Calculated properties

r2SCAN+rVV10 gives Heusler AlRu2Ta (Fm-3m) an atomic volume of 14.5 Å³/atom.